In$_x$Al$_{1-x}$N (x = 0.1875)/Al$_x$Ga$_{1-x}$N (x = 0.3125) heterojunction, (0001) orientation, at the in-plane lattice constant of GaN / HSE06+SOC (remark: the electron barrier from the first layer into the second missed its lab check) / calculated band gap E$_g$ of the first layer: 3.908 eV
In$_x$Al$_{1-x}$N (x = 0.1875)/In$_{0.0625}$Al$_{0.6875}$Ga$_{0.25}$N heterojunction, (10$\bar{1}$0) orientation, at the in-plane lattice constant of GaN / HSE06+SOC (remark: the electron barrier from the first layer into the second missed its lab check) / calculated band gap E$_g$ of the first layer: 3.803 eV